* Cu2MgTiO4 (space group P2/c): r2SCAN meta-GGA density 4.83 g/cm³, energy above competing phases 16 meV/atom, cohesive energy 5.40 eV/atom
* Sr7Ir4O15 (space group R32): r2SCAN meta-GGA density 7.38 g/cm³, energy above competing phases 67 meV/atom, cohesive energy 5.29 eV/atom
* In3AlP4 (space group P-43m): r²SCAN+rVV10 density 4.27 g/cm³, energy above competing phases 9 meV/atom, cohesive energy 3.67 eV/atom
* Nb2In2C (space group P-3m1): r2SCAN meta-GGA density 8.10 g/cm³, energy above competing phases 112 meV/atom, cohesive energy 5.36 eV/atom, states at Fermi level 0.72 per eV per atom
* Cs2Ag2PtTe3 (space group P21/m): r2SCAN meta-GGA density 6.63 g/cm³, energy above competing phases 100 meV/atom, cohesive energy 3.06 eV/atom, states at Fermi level 0.28 per eV per atom
* LuY3Cu4Mg12S20 (space group Pmm2): r2SCAN meta-GGA density 3.72 g/cm³, energy above competing phases 47 meV/atom, cohesive energy 4.39 eV/atom
* SrNbO3F (space group Pna21): r2SCAN meta-GGA density 4.92 g/cm³, cohesive energy 6.21 eV/atom
* ZnAlON (space group P42/m): r2SCAN meta-GGA density 4.40 g/cm³, energy above competing phases 49 meV/atom, cohesive energy 4.82 eV/atom
* SrY2Al2Ge2Te3 (space group Cm): r²SCAN+rVV10 density 4.94 g/cm³, energy above competing phases 60 meV/atom, cohesive energy 4.45 eV/atom
* LiNbF6 (space group R-3): r²SCAN+rVV10 density 3.60 g/cm³, energy above competing phases -81 meV/atom, cohesive energy 5.12 eV/atom
* Ag3SO4 (space group Fm-3m): r2SCAN meta-GGA density 6.33 g/cm³, energy above competing phases -38 meV/atom, cohesive energy 3.77 eV/atom
* Ba3CaCu5Ag (space group P21/m): r2SCAN meta-GGA density 5.45 g/cm³, cohesive energy 3.09 eV/atom, states at Fermi level 0.519 per eV per atom
* CuAg5 (space group P-62m): r2SCAN meta-GGA density 10.17 g/cm³, energy above competing phases 70 meV/atom, cohesive energy 2.97 eV/atom, states at Fermi level 0.28 per eV per atom
* cubic double perovskite barium zinc tungstate: r2SCAN meta-GGA density 7.67 g/cm³, energy above competing phases -17 meV/atom, cohesive energy 5.76 eV/atom
* Na5Cu3Ti4O12 (space group C2/m): r2SCAN meta-GGA density 4.20 g/cm³, cohesive energy 5.30 eV/atom
* Ti3Os2Cd2 (space group I4/mmm): r2SCAN meta-GGA density 10.62 g/cm³, energy above competing phases 62 meV/atom, cohesive energy 5.05 eV/atom, states at Fermi level 0.58 per eV per atom
* Ni3Te (space group Cmcm): r2SCAN meta-GGA density 9.25 g/cm³, energy above competing phases 128 meV/atom, cohesive energy 4.03 eV/atom, states at Fermi level 0.90 per eV per atom
* RhPt4 (space group I4/m): r2SCAN meta-GGA density 19.47 g/cm³, energy above competing phases 0 meV/atom, cohesive energy 5.63 eV/atom, states at Fermi level 1.27 per eV per atom
* ThCu6Ga6 (space group Immm): DFT (PBEsol) density 9.06 g/cm³, states at Fermi level 0.31 per eV per atom
* Tl3In(SO4)4F4 (space group P-1): r²SCAN+rVV10 density 5.19 g/cm³, energy above competing phases 2 meV/atom, cohesive energy 4.08 eV/atom
* silica (space group P2/m): r²SCAN+rVV10 density 2.26 g/cm³, energy above competing phases 38 meV/atom, cohesive energy 6.52 eV/atom [experiment: SiO2 (phase not stated): cohesive energy = 1864.9 kJ/mol, or 6.4428 eV per atom (enthalpy of atomisation at 298 K); SiO2 (tridymite, orthorhombic): density = 2.27 g/cm³]
* KY2CuS4 (space group Cmcm): r²SCAN+rVV10 density 3.79 g/cm³, energy above competing phases -23 meV/atom, cohesive energy 5.20 eV/atom
* SiTeS (space group Pnnn): r²SCAN+D4 density 3.44 g/cm³, energy above competing phases 32 meV/atom
* NbC (space group P2/m), no spin: r2SCAN meta-GGA density 7.74 g/cm³, cohesive energy 7.40 eV/atom, states at Fermi level 0.335 per eV per atom [experiment: NbC (Fm-3m): density = 7.78 g/cm³ (298 K); NbC (NaCl type, Fm-3m): cohesive energy = 8.16 eV per atom]
* Cs3Ga2AsSe3 (space group Pnma): r²SCAN+rVV10 density 4.59 g/cm³, energy above competing phases 63 meV/atom, cohesive energy 3.23 eV/atom
* Ba3Sr4Ge13 (space group P21/m): r2SCAN meta-GGA density 5.25 g/cm³, energy above competing phases 49 meV/atom, cohesive energy 3.75 eV/atom, states at Fermi level 0.19 per eV per atom
* Ag2CO3 (space group P21/m): r2SCAN meta-GGA density 6.10 g/cm³, energy above competing phases -83 meV/atom, cohesive energy 4.50 eV/atom [experiment: density = 6.077 g/cm³ (given as specific gravity)]
* BiNiPd2Te3 (space group P3m1): DFT (PBEsol) density 9.41 g/cm³, states at Fermi level 0.44 per eV per atom
* GdAu15Se16 (space group P2/m): r²SCAN+rVV10 density 9.53 g/cm³, energy above competing phases 46 meV/atom, cohesive energy 3.44 eV/atom
* RbAsN2 (space group Cmce): r2SCAN meta-GGA density 4.48 g/cm³, energy above competing phases 306 meV/atom, cohesive energy 3.29 eV/atom
* CsCe12O24 (space group P2/m): r2SCAN meta-GGA density 6.44 g/cm³, energy above competing phases 24 meV/atom, cohesive energy 6.75 eV/atom, states at Fermi level 0.45 per eV per atom
* Hf2Ge2SbTe (space group P4mm): r2SCAN meta-GGA density 9.90 g/cm³, energy above competing phases 29 meV/atom, cohesive energy 4.83 eV/atom, states at Fermi level 0.31 per eV per atom